crystal & space group & case & functional & result \\
\hline
Rb2CrO3 & C2/c & - & r²SCAN+U & volume per atom 17.0 A^3/atom \\
(CH3NH3)2HgBr4 & Cmce & - & HSE06+D3 & formation energy -0.44 eV/atom \\
orthorhombic LaNiGe$_{2}$ & Cmcm, #63 & - & r²SCAN, from the optical spectrum & plasma frequency ω$_{p}$ of the free electrons 4.26 eV \\
LiTaNb2 & Cmmm & - & r²SCAN & ρ$_{calc}$ 8.52 g/cc; energy relative to the most stable decomposition products 171 meV atom⁻¹; E$_{coh}$ per atom 5.43 eV/atom; Fermi-level density of states 0.77 per eV per atom \\
CuZn2AlSe4 & I-42m & - & a photodiode's simulation (drift-diffusion, with HSE06's gap and AMSET on r²SCAN's bands) & PD bandwidth 14.77 GHz; η × f$_{3dB}$ 14.77 GHz; saturation current density J$_{sat}$ 718.3 A/cm²; QE at 355 nm 100 % \\
A-type Tm$_{2}$SiO$_{5}$ & - & - & r²SCAN & modulus of rigidity 51 GPa; Young's modulus E 134 GPa \\
YCuSi & P63/mmc & - & r²SCAN & formation energy -0.74 eV/atom \\
tetragonal Mn$_{2}$FeZnN & P4/mmm, #123 & - & r²SCAN & modulus of rigidity 80 GPa; Young's modulus E 202 GPa \\
chalcopyrite AgInS$_{2}$ & I$\bar{4}$2d, #122 & - & r²SCANh & formation energy -0.61 eV/atom \\
monoclinic SrMg$_{3}$GeN$_{4}$ & Cm, #8 & - & r²SCAN & volume per atom 13.1 A^3/atom \\
AlZr3N4 & Pm-3m & (100) surface & r²SCAN & γ$_{surf}$ 1.29 J m⁻² \\
orthorhombic HfTa$_{5}$Mo$_{6}$ & Immm, #71 & (101) slab & r²SCAN+rVV10 & E$_{vac}$ − E$_{F}$ 4.06 eV \\